DFT results

| compound | space group | case | method | remark | result |
|---|---|---|---|---|---|
| Cu(100) (clean surface) | - | Cl atom (bonded to B, and to 2 Cu of the surface) of intact adsorbed BCl3, adsorbed at an areal density of 0.99/nm² | PBEsol ΔSCF on r2SCAN+rVV10 geometries | not checked against measurements | core-level Cl 2p3/2 binding-energy shift (relative to Cl bonded to B in gaseous BCl3, after adding the adsorbate-free surface's work function) -2.68 eV |
| a-InGaZnO (In:Ga:Zn = 10:1:1) | - | In atom (bonded to 5 O; 3.65 Å from the defect) at an O vacancy with one H 3.3 Å away (charge -1; as H on metal; the missing O was bonded to 2 Ga and 1 Zn; the metals nearest to the vacant site are Ga at 1.6 Å, In at 2.0 Å, Ga at 2.2 Å, Zn at 3.3 Å and In at 3.7 Å) | r²SCAN | such values missed their lab check, which had only other elements; a learned potential made the glass; it may ionize in a larger cell; metals trap two of the electrons, and in HSE06 such forms are almost never as stable as charge +1; includes a lasting rearrangement of the glass | quadrupole coupling C_Q of ¹¹⁵In 300 MHz; field-gradient asymmetry η 0.63 |
| NbAl3 | I4/mmm | He migration by the interstitial mechanism, in the slowest direction, along [001] | r2SCAN+rVV10 + harmonic transition-state theory on rescaled r2SCAN geometries and vibrations | not checked against measurements; one hop wasn't confirmed by a DFT saddle, so a barrier may be higher; most of the impurity would be trapped at vacancies, so a measured diffusivity would be lower | log10 of the diffusivity in m²/s (100 °C) -23.5; log10 of the diffusivity in m²/s (400 °C) -15.4; log10 of the diffusivity in m²/s (800 °C) -11.7; activation energy of diffusion (Arrhenius slope at 400 °C) 1.34 eV; log10 of the diffusion prefactor D0 in m²/s (400 °C) -5.4 |
| amorphous In-Ga-O with In:Ga = 2:1 | - | In atom (bonded to 6 O; 3.88 Å from the defect) at an O vacancy (charge 0; the missing O was bonded to 1 In and 2 Ga; nearest metals Ga at 1.5 Å, In at 2.1 Å, Ga at 2.1 Å, In at 3.0 Å and In at 3.5 Å) | HSE06 on r2SCAN geometries | such values missed their lab check, which had only other elements; a learned potential made the glass | quadrupole coupling C_Q of ¹¹⁵In -88 MHz |